Computed values

| Crystal | Symmetry | Case | Functional | Result |
|---|---|---|---|---|
| hafnium zirconium tantalum selenide HfZrTa2Se8 | #12 | 2D sheet, 2 layers | DFT (r2SCAN) | DOS within ~0.2 eV of E_F 0.364 states/eV per atom |
| (110) intermetallic MgZr2Pt surface | #99 | 9.4 Å film | r2SCAN+SOC | DOS within ~0.2 eV of E_F 0.781 states/eV per atom |
| orthorhombic perovskite scandium aluminate | - | Fe substitutional on Al, 1 in 8 | DFT (r2SCAN) | lattice parameter along the a axis 5.248 Å; b lattice parameter 7.256 Å; lattice parameter c 4.944 Å; mean dopant–neighbour distance over the 6 closest atoms 1.984 Å; ΔV_atom/V_atom 1.413 % |
| CdHg4S2Se3 | #1 | - | BEEF-vdW | CdHg4Se5–CdHg4S5 mixing energy (I-4 endmembers as reference) 5.351 meV per atom |
| Y2Pt3AuAl4 | P-4m2 | - | DFT (r2SCAN) | lattice parameter along the a axis 4.230 Å; lattice parameter c 10.40 Å |
| intermetallic K4ZnBi2 | #20 | - | hybrid DFT (HSE06) | calculated largest eigenvalue gap in the neighborhood of the Fermi level 0.913 eV; calculated energy gap between occupied and unoccupied states 0.913 eV |
| (10-11) intermetallic TaNb6Co6 surface | #166 | 12.6 Å film | DFT (PBEsol) | calculated band-gap energy 0.0 eV |
| intermetallic Pt2In3 | #164 | Y substitutional on In (11-fold site), 1 in 18 | DFT (PBEsol) | DOS within ~0.4 eV of E_F 0.266 states/eV per atom |
| Ba2MnSi3 | Fmmm | - | DFT (PBEsol) | DOS within ~0.4 eV of E_F 0.615 states/eV per atom; spin polarisation of the electronic states near the Fermi level -27.77 %; maximum site-projected spin moment 3.447 μ_B |
| niobium vanadium molybdenum silicide NbVMo8Si6 | #5 | neutral Si monovacancy (next to 8 Mo, 1 Nb and 1 V), 32-atom cell | r2SCAN+SOC | DOS within ~0.4 eV of E_F 0.622 states/eV per atom |
| (110) rock-salt indium(III) arsenide surface | #225 | 12.0 Å film | v2-sregTM | DOS within ~0.2 eV of E_F 0.481 states/eV per atom |
| polar orthorhombic zirconium dioxide | - | Y substitutional on Zr, 1 in 8 | DFT (r2SCAN) | substitution energy 2.4 eV |
| Cl2Cs2F3Zn | #65 | - | SevenNet-l3i5 (machine-learned potential) | bulk modulus B 21 GPa |
| lanthanum platinum gallium silicide La2Pt3GaSi4 | #21 | Sr substitutional on La, 1 in 6 | DFT (PBEsol) | substitution energy 1.2 eV |
| K2ZnF4 | I4/mmm | (001) surface, 13.0 Å film | DFT (r2SCAN) | surface energy 0.2 J/m2 |
| bismuth metasilicate | #36 | - | DFT (r2SCAN) | formation energy from the elements -2.0 eV/atom |